Simulation summary

| Crystal | Symmetry | Case | Functional | Remark | Result |
|---|---|---|---|---|---|
| Ag3LiNaKP2 | R3m, No. 160 | constrained to the KNaLiAu3P2 lattice | HSE06 hybrid DFT | doubtful | optical reflectance for 589 nm light 33.15 %; 589 nm extinction coefficient 0.819 |
| brannerite-type zinc metavanadate | C2/m | +1.5% biaxial strain parallel to (010) | DFT (PBEsol) | - | direction-averaged hole mass m$_{h}$ (harmonic mean) 1.286 mₑ; strain energy 1.146 meV per atom; average of the two in-plane principal stresses (tension taken as positive) 1.288 GPa |